DFT results

Sr4CaO5 (space group I4/m), (001) surface, 7.6 Å film / MACE-MPA-0 (machine-learned potential) / γ_surf: 0.53 J/m2
SnCuAg2Te4(100) slab (space group I-42m), 9.2 Å slab / PBEsol / γ_surf: 0.49 J/m2
RhLiSe2(10-10) slab (space group P-3m1), 6.5 Å slab / PET-MAD-S 1.6 (machine-learned potential) / γ_surf: 0.74 J/m2
TaCo2Ga (space group Fm-3m), (110) surface, 8.3 Å film / HSE06 (remark: doubtful: it includes the strain energy of another functional's geometry) / γ_surf: 2.67 J/m2
La6CN2(110) slab (space group P-1), 6.2 Å slab / PBEsol / γ_surf: 0.85 J/m2
ordered Mg0.2Cd0.8Se(100) slab (space group I-4), 4.8 Å slab / PET-OMat-S (machine-learned potential) / γ_surf: 0.42 J/m2
Al6Au2Pd(001) slab (space group Immm), 19.0 Å slab / PBEsol / γ_surf: 1.33 J/m2
VAgCs2S4(010) slab (space group Fddd), 7.0 Å slab / PBEsol / γ_surf: 0.19 J/m2